Computed values

Q: What does PET-OMat-S (machine-learned potential) give for BGaP$_4$Sb$_2$ [#6]?
A: The heat of formation is -0.03 eV/atom.